Calculated properties

DFT-PBEsol gives a neutral missing Zn atom in CdZnSn2O6 (R3, No. 146) (40-atom supercell) a mean outward shift of the defect site's first shell of neighbours of 0.113 Å and a largest shift of a host atom of 0.151 Å.